Computed values

Cu₃Se₂S in #187
functional: r²SCAN
net magnetic moment μ: 0.00 Bohr magnetons per atom

SmCuZnAs₂ in #156
functional: r²SCAN
remark: 4f moments left out
net magnetic moment μ: 0.00 Bohr magnetons per atom

KSb in #19
functional: r2SCAN+rVV10
net magnetic moment μ: 0.00 Bohr magnetons per atom

potassium yttrium carbonate in #15
functional: r²SCAN
net magnetic moment μ: 0.00 Bohr magnetons per atom

Hg4TaCl6 in Ama2
functional: r2SCAN+rVV10
net magnetic moment μ: 0.00 Bohr magnetons per atom

SrMg2Bi2 in P-3m1
functional: r²SCAN
net magnetic moment μ: 0.00 Bohr magnetons per atom

NaAg₂Sb in #63
functional: r²SCAN
net magnetic moment μ: 0.00 Bohr magnetons per atom

Li₂RhAs in #216
functional: r²SCAN
net magnetic moment μ: 0.00 Bohr magnetons per atom